compound  symmetry  system  functional  remark  result
Ti2CO  R3m  (01-15) facet, outermost layer Ti, subsurface TiC  r2SCAN meta-GGA  -  work function 2.91 eV
rutile GeO2  -  V_{Ge}-As_{Ge}  r2SCAN meta-GGA  As_Ge–v_Ge(+1) can rearrange into a lower defect; the host may rearrange around As_Ge–v_Ge(+1); As_Ge–v_Ge can rearrange into a lower defect; v_Ge(0) can rearrange into a lower defect; the host may rearrange around v_Ge(0); v_Ge can rearrange into a lower defect  binding energy (positive if they attract) (As_Ge(+1) + v_Ge(0) → As_Ge–v_Ge(+1)) 0.48 eV
Bi3InTe6  R3m  -  r²SCAN+rVV10  -  nearest neighbours (In–Te) 2.90 Å; nearest neighbours (Bi–Te) 3.05 Å
Cd3TeS2  Fdd2  (010) facet, outermost layer S, subsurface Cd2Te, from the bulk band edges  r²SCAN+rVV10  -  electron affinity 4.76 eV
Sn4Ni3  C2/m  (100) facet, outermost layer Sn, subsurface Ni  r2SCAN meta-GGA  -  mean surface energy 1.13 J/m²; mean tensile surface stress averaged over directions 0.3 N/m
OsScGe  P-62m  (11-21) facet, outermost layer OsGe, subsurface Sc and, on the other side, outermost layer 2 Ge, subsurface 2 Sc  r2SCAN meta-GGA  -  mean surface energy 1.90 J/m²; mean tensile surface stress averaged over directions 1.7 N/m
GaAuO2  R-3m  (01-12) facet, outermost layer O, subsurface AuGa  r2SCAN meta-GGA  -  surface energy 0.84 J/m²
SnNb2O6  C2/c  neutral Sn vacancy, Sn-rich  r2SCAN meta-GGA  -  defect formation energy 3.49 eV